Simulation summary

Calculations on a neutral Al-site vacancy (V(Al)) (site 2 of 3) in CuAl₅ [P-6m2] (24 atoms/cell) with GGA-PBEsol yield an average DOS within approximately ±0.4 eV of the Fermi level of 0.403 states/eV per atom. With r²SCAN+D3(BJ)-ATM+SOC, we obtain for the LaSc₂Al₂ (100) surface [P4/mbm] (film thickness 12.8 Å) (remark: doubtful: it includes the strain energy of another functional's geometry) a specific surface energy of 1.57 J m⁻². With GGA-PBEsol, we obtain for P on the N site (P(N)) (site 3 of 6) in ZrTiN₂ [P4mm] (1/24 substitution) an average DOS within approximately ±0.4 eV of the Fermi level of 0.406 states/eV per atom. Calculations on Li substituting for Mg in BaMg2Si2 [I4/mmm] (1 in 10) with r²SCAN+SOC yield an average DOS within approximately ±0.4 eV of the Fermi level of 0.208 states/eV per atom. With HSE, we obtain for Ge substituting for N in PtN2 [Pa-3] (1 in 16) a calculated highest occupied to lowest unoccupied eigenvalue gap of 0.000 eV. With GGA-PBEsol, we obtain for PdPt₃Sn₈ [Pm-3m] a ΔEf of -0.46 eV/atom. With AK13, we obtain for Rb₂BaCd₂Se₃S [Cm] (remark: doubtful) a hole conductivity effective mass (directional harmonic mean) of 1.613 m₀. Calculations on Au on the Ru site (Au(Ru)) in Ta₂Ru [P-3m1] (1/12 substitution) with BEEF-vdW yield an average DOS within approximately ±0.4 eV of the Fermi level of 0.608 states/eV per atom. With GGA-PBEsol, we obtain for rhombohedral NaN₃ a ΔEf of -0.15 eV/atom. In experiments on it, the formation enthalpy is 22 kJ/mol (298 K). With SevenNet-0 (machine-learned potential), we obtain for the V₄C₃ (11-20) surface [R-3m] (film thickness 5.8 Å) a specific surface energy of 3.00 J m⁻². With LDA, we obtain for the Ti₃Co₂Au₃ (10-10) surface [P-62m] (film thickness 11.8 Å) (remark: doubtful: it includes the strain energy of another functional's geometry) a specific surface energy of 2.68 J m⁻². Calculations on a neutral Ga-site vacancy (V(Ga)) (5-fold site) in Ba₂InGa₃Ge₄ [P-4m2] (30 atoms/cell) with HSE yield an average DOS within approximately ±0.4 eV of the Fermi level of 0.260 states/eV per atom. Calculations on the (11-20) surface of Fe2Co2Ni [R3m] (3.7 Å film) with GGA-PBEsol yield a magnetization M of 1.93 μ_B/atom. With GGA-PBEsol, we obtain for CsRbK₂Pt₂Te₄ [C2] (remark: doubtful) a hole conductivity effective mass (directional harmonic mean) of 0.899 m₀. With TM, we obtain for the TaNiP (010) surface [Pnma] (film thickness 3.6 Å) an average DOS within approximately ±0.2 eV of the Fermi level of 0.592 states/eV per atom. Calculations on LaNb₂O₆ [C2/m] with TM yield a calculated bandgap of 0.00 eV.